Compound, Space group, Case, Theory, Remark, Electron affinity [eV], measured
BaH2, Pnma, "(001) surface, 3.9 Å film", r²SCAN, -, 0.99, -
GaSe, #187, "2D sheet, 4-layer slab", PBE+D3(BJ), -, 4.06, GaSe (phase not stated): electron affinity 3.35 eV
Li3AuS2, #72, "(010) surface, t_film = 5.6 Å", PBE, -, 1.86, -
Mo4SeS3Te4, -, "Ta substituting for Mo (next to 2 S, 1 Se and 3 Te) in a sheet, 1 in 16", LDA, doubtful, 5.77, -